DFT results

Within r2SCAN, Co-for-Al substitution at the Σ9 (221)[1-10] STGB of CsCl-type NiAl (substituting on the most compressed Al site, one solute atom per 0.74 nm²) (remark: not checked against measurements) is found to have a segregation energy from a substitutional site in bulk NiAl (negative if bound) of 0.10 eV.